Calculated properties

PBEsol predicts that rhombohedral In$_{3}$Al$_{5}$Sb$_{7}$As in No. 160 has a mean atomic volume of 30.4 Å^3/atom.
PBEsol gives cubic LiLuNiSi in No. 216 a hole effective mass (harmonic mean over directions) of 0.349 m₀, a polycrystalline shear modulus in the Voigt-Reuss-Hill approximation of 63.58 GPa, a Young's modulus (Voigt–Reuss–Hill average) of 160.5 GPa, an elastic stiffness constant C$_{11}$ of 191.7 GPa and an elastic stiffness constant C$_{12}$ of 72.61 GPa.
HSE06+D3 gives PS3F in Pc (+2.4% biaxial strain in the (100) plane) an electron effective mass of 1.55 m₀.
r2SCAN predicts that orthorhombic vanadium(IV) oxide in No. 63 (+1.5% biaxial strain parallel to (001)) has a magnetization M of 0.33 μB/atom.
PBEsol predicts that rhombohedral La$_{2}$Co in No. 166 has a calculated band gap of 0.00 eV.
PBEsol gives Pb3GeSe4 in I4/mmm (on the lattice of Pb3SnSe4) (remark: doubtful: the gap is so narrow that the bands may be crossed or inverted) a calculated band gap of 0.10 eV.
rVV10 predicts that trigonal HfReS$_{2}$Se$_{2}$ in No. 164 has a mass per unit volume of 7.357 g/cm^3, a mean nearest-neighbor separation of 2.566 Å, a lattice parameter along the a axis of 3.605 Å, a c-axis lattice parameter of 11.77 Å and a mean bond length between the Re site and its 6 nearest neighbours of 2.572 Å.
r2SCAN predicts that tetragonal KLaSn$_{2}$O$_{6}$ in No. 121 ((001) biaxial strain, ε$_{∥}$ = +2%, ε$_{⊥}$ = 0) has a strain-induced change in total energy of 10.85 meV atom⁻¹ and a ⟨σ$_{∥}$⟩ (tension positive) of 6.660 GPa.
r2SCAN predicts that tetragonal Fe$_{4}$Pt$_{5}$Ni in No. 123 (P = 6 GPa) has a density of states N(E) averaged over approximately E$_{F}$ ± 0.2 eV of 0.751 states/eV per atom, a spin polarization near the Fermi level of -60.91 % and a maximum spin magnetic moment on a single atom of 3.224 μ_B.
SevenNet-0 (machine-learned potential) predicts that monoclinic Ba$_{2}$CaNbS$_{6}$ in No. 12 has a mean atomic volume of 26.4 Å^3/atom.
r²SCAN+D3(BJ) gives triclinic C$_{8}$H$_{5}$FN$_{4}$ in No. 2 (P = 3 GPa) a lattice parameter along the a axis of 3.371 Å, a unit-cell parameter b of 9.567 Å, a c-axis lattice parameter of 10.02 Å, a mass per unit volume of 1.882 g/cm^3, a mean nearest-neighbor separation of 1.192 Å and a F-site bond distance averaged over the first neighbor shell of 1.326 Å.
HSE06 gives L12-ordered AgCu$_{3}$ a formation energy per atom of 0.06 eV atom⁻¹.
r²SCAN+D3(BJ)-ATM gives Cu4Si in I4/m (+1% uniaxial strain along [110]) a mean atomic volume of 11.5 Å^3/atom.
PET-MAD-S 1.6 (machine-learned potential) gives Ag6ZnGa in P4/mmm a formation energy per atom of 0.01 eV atom⁻¹.
PBEsol predicts that cubic LiZrPdAl in No. 215 has a mean atomic volume of 15.8 Å^3/atom.
BLYP gives Bi5SiS4 in I4/m a density of states N(E) averaged over approximately E$_{F}$ ± 0.2 eV of 0.683 states/eV per atom.